Calculated properties

Q: What does SCAN give for trigonal ScInGaN3 (P3m1) (-2.4% biaxial strain in the (10-10) plane, other dimensions held) (remark: doubtful)?
A: The hole effective mass (harmonic mean over directions) is 0.658 m₀.

Task: estimate the PBEsol+D3(BJ) result for a 2D form of InS (+1.6% uniaxial strain in its plane, at right angles to a shortest lattice vector, other dimensions held) (remark: doubtful).
Answer: hole effective mass (harmonic mean over directions) 3.089 m₀

Task: estimate the PBEsol result for orthorhombic ordered SnZr0.5Ti0.5O3 (Pmm2) (-1.5% uniaxial strain along [010]) (remark: doubtful).
Answer: hole effective mass (harmonic mean over directions) 0.449 m₀

Q: What does GLLB-SC give for orthorhombic Ag5PS4Cl2 (Amm2) (-0.8% biaxial strain in the (010) plane) (remark: doubtful)?
A: The hole effective mass (harmonic mean over directions) is 1.351 m₀.

Task: estimate the PBEsol result for Pb4GeSeTe4 (R3m) (+0.8% biaxial strain in the (0001) plane) (remark: doubtful).
Answer: hole effective mass (harmonic mean over directions) 0.101 m₀

Task: estimate the PBEsol result for rhombohedral Tl3AsS3 (R3m) (at 1 GPa).
Answer: hole effective mass (harmonic mean over directions) 0.336 m₀

Q: What does PBEsol give for CaPbC2O6 (R-3) (remark: doubtful)?
A: The hole effective mass (harmonic mean over directions) is 2.916 m₀.

Q: What does PBEsol give for Ba2ZrTiO6 (Pmm2) (at 4 GPa) (remark: doubtful)?
A: The hole effective mass (harmonic mean over directions) is 1.196 m₀.

Task: estimate the PBE result for rhombohedral ordered Ga0.5InAl0.5O3 (R3).
Answer: hole effective mass (harmonic mean over directions) 1.898 m₀

Task: estimate the LAK result for monoclinic Li5TaSe5 (C2/m) (remark: doubtful).
Answer: hole effective mass (harmonic mean over directions) 0.764 m₀

Q: What does mBJ give for tetragonal SnZnO2 (P4mm) (at 1.5 GPa) (remark: doubtful)?
A: The hole effective mass (harmonic mean over directions) is 0.833 m₀.

Task: estimate the PBE result for rhombohedral Pb2SnTiO6 (R3m) (-1.6% uniaxial strain along [0001]).
Answer: hole effective mass (harmonic mean over directions) 0.802 m₀, E_strain 2.037 meV per atom and σ_uniaxial (tensile > 0) -2.830 GPa

Q: What does PBEsol give for Sr3HfTi2O9 (P4/mmm) (at 7.5 GPa) (remark: doubtful)?
A: The hole effective mass (harmonic mean over directions) is 1.196 m₀.

Task: estimate the PBEsol result for SnSi2O6 (C2) (remark: doubtful).
Answer: hole effective mass (harmonic mean over directions) 3.021 m₀

Task: estimate the PBEsol result for rhombohedral BaAl2SnO6 (R32) (remark: doubtful: the gap is so narrow that the bands may be inverted).
Answer: hole effective mass (harmonic mean over directions) 1.082 m₀

Task: estimate the PBEsol result for SnSiS4 (C2) (remark: doubtful).
Answer: hole effective mass (harmonic mean over directions) 1.414 m₀